formula  symmetry  functional  net magnetic moment μ [μB per atom]
GdTiNbN4  Cmc21  r²SCAN  0.00